Crystal; Space group; System; Method; Least plasma energy over polarisations [eV]; Ratio of the second-greatest to the greatest of the three principal plasma energies; Reflectance at 633 nm [%]; Plasmonic quality −ε1/ε2 at 633 nm; Lightness L*; Redness a*
ZrMoN; No. 129; wavelength: 633, thickness: 10; r²SCAN; 4.71; 1; 43; 0.00; 71; 2
Cu4Ge; No. 87; wavelength: 633, thickness: 10; r²SCAN; 7.03; 1; 64; 0.70; 82; 2